First-principles data

At the r²SCAN+rVV10 level, titanium in an interstitial position in ordered Mg0.5Zn0.5Se (space group P-4m2) (alloy with ordered site occupancies) (remark: the spin is unsure; a lower state may be missing) shows a m_loc(Ti), q = +1, PAW-sphere projection of 1.98 Bohr magnetons.